Formula  Symmetry  System  Method  Remark  Result
silylated SiO2 (α-cristobalite, (101) face) with 2.4 –OSi(CH₃)₃ and 2.4 residual OH per nm²  -  Al atom (bonded to H and 2 C, and to O of the surface) of intact adsorbed AlHMe2, coverage 0.61 per nm²  r2SCAN on r2SCAN+rVV10 geometries  one of several forms of this termination  Al Bader charge (ground state) 2.27 e; q_Bader(Al) with the core hole (hole charge included) 2.33 e; screening electrons gained by the adsorbate with the core hole (Bader count, which overstates charge transfer) 0.17
clean Cu(100)  -  Al atom (in C2H6Al; bonded to 2 C, and to 4 Cu of the surface) of the adsorbed product of the step AlMe3 → AlMe2* + Me*, coverage 0.99 per nm²  r2SCAN on r2SCAN+rVV10 geometries  the product may have lower forms  Al Bader charge (ground state) 1.97 e; q_Bader(Al) with the core hole (hole charge included) 1.14 e; screening electrons gained by the adsorbate with the core hole (Bader count, which overstates charge transfer) 1.55
m-HfO2(001) between two Ti3AlC(001) contacts  -  Al atom (bonded to 1 O at 1.92 Å, 1 C at 2.05 Å and 4 Ti at 2.76 to 3.00 Å; bonded to the added C; in the electrode's outer plane) at interstitial C (0.5 Å outside the electrode's outer plane) in a stack  r2SCAN  one small model of the interface; the stack's own moments are left out  Al Bader charge (ground state) 0.65 e
hafnium diboride  No. 191  vacancy-assisted Al migration, on Hf's site, paired with a vacancy of Hf  r2SCAN  -  q_Bader(Al) at the transition state 2.05 e; local magnetic moment on Al in the transition state 0 Bohr magnetons; saddle-point relaxation volume 0.6 Å³; minimum Al-B distance at the transition state 2.26 Å; minimum Al-Hf distance at the transition state 2.64 Å
amorphous Al2O3 surface with OH at an areal density of 7.2 nm⁻²  -  surface Al atom (bonded to 5 O, and to O of the adsorbate; 1.9 Å below the adsorbate-free surface's top heavy atom) beside intact adsorbed Hf(OEt)4, coverage 0.45 per nm²  r2SCAN on r2SCAN+rVV10 geometries  one small patch, and a learned potential made the glass; the surface is metastable, as it has a lower form; a bond of the surface opens  Al Bader charge (ground state) 2.52 e; q_Bader(Al) with the core hole (hole charge included) 2.96 e
bare Al(111)  -  surface Al atom (bonded to 9 Al, and to Ni of the adsorbate; 0.1 Å above the adsorbate-free surface's top heavy atom; one of 3 alike) beside the adsorbed product of the step Ni(CO)4 → Ni(CO)3* + CO*, coverage 0.91 per nm²  r2SCAN on r2SCAN+rVV10 geometries  the product may have lower forms  Al Bader charge (ground state) 0.33 e; q_Bader(Al) with the core hole (hole charge included) -1.14 e
hydrogen-passivated Ge(100)-2×1 surface with a single H on every dimer atom  -  Al atom (in C4H10AlO; bonded to O and C, and to Ge of the surface) of the adsorbed product of the step Ge-H* + AlMe2(OiPr) → Ge-AlMe(OiPr)* + CH4, coverage 0.78 per nm²  r2SCAN on r2SCAN+rVV10 geometries  the product may have lower forms  Al Bader charge (ground state) 2.17 e; q_Bader(Al) with the core hole (hole charge included) 1.70 e; screening electrons gained by the adsorbate with the core hole (Bader count, which overstates charge transfer) 1.02
ruthenium aluminide  No. 221  cleavage through a sheet of Al on Ru sites in the (110) plane, 1.99 Al per nm² or 1 per 4 primitive cells of the plane, neutral cell, cut between atomic planes 2.11 Å apart, with Ru and Al outermost on both sides, with Al in the crystal before cleaving  r2SCAN  r2SCAN probably overstates the clean faces' magnetism  Al Bader charge 0.88 e; shortest Al-Al interatomic distance 2.735 Å; expansion perpendicular to the sheet 0.04 Å
clean (110) surface of NiAl  -  surface Al atom (bonded to 6 Ni and 2 Al, and to O of the adsorbate; 0.2 Å above the adsorbate-free surface's top heavy atom) beside intact adsorbed WOCl4, coverage 1.08 per nm²  r2SCAN on r2SCAN+rVV10 geometries  partly dissociated, with a bond stretched by over 18%  Al Bader charge (ground state) 1.83 e; q_Bader(Al) with the core hole (hole charge included) 0.47 e
baddeleyite-type hafnium oxide  -  Ta-Al pair (Ta_{Hf}–Al_{Hf}), charge 0, atom: Al with 6 O at 1.85 to 2.07 Å, part of the defect  r2SCAN  -  net Bader charge on Al in the ground state 2.52 e
(100)-oriented Si0.5Ge0.5 in the 2×1 dimer reconstruction with one chemisorbed Cl at every dimer atom  -  Al atom (in C4H10Al; bonded to 2 C, and to Cl of the surface) of reacted AlEt3 (split into C4H10AlCl (with Cl from the slab, with no bond to the surface) and C2H5 (on Si)), coverage 0.82 per nm²  r2SCAN on r2SCAN+rVV10 geometries  one random arrangement of the alloy; other products may be lower  Al Bader charge (ground state) 2.26 e; q_Bader(Al) with the core hole (hole charge included) 2.26 e; screening electrons gained by the adsorbate with the core hole (Bader count, which overstates charge transfer) 0.39
Mo/a-Al2O3/Mo junction with (110)-oriented electrodes  -  Al atom (bonded to 6 O at 1.85 to 2.09 Å; 3.0 Å into the amorphous Al2O3 from the electrode's outer plane) in a stack  r2SCAN  one small model of the interface; the stack has a lower, rebuilt form  Al Bader charge (ground state) 2.60 e; occupancy gain of the atom carrying the core hole (states within about ±1 eV of EF) 0.02
pristine (-111) facet of m-ZrO2  -  Al atom (bonded to 3 C, and to O of the surface) of intact adsorbed AlEt3, coverage 0.75 per nm²  r2SCAN on r2SCAN+rVV10 geometries  -  Al Bader charge (ground state) 2.33 e; q_Bader(Al) with the core hole (hole charge included) 2.43 e; screening electrons gained by the adsorbate with the core hole (Bader count, which overstates charge transfer) 0.21
Ru(0001), with a full layer of H in fcc hollows  -  Al atom (in a molecule with no bond to the surface; bonded to 3 C) of intact adsorbed AlEt3, coverage 0.99 per nm²  r2SCAN on r2SCAN+rVV10 geometries  -  Al Bader charge (ground state) 2.21 e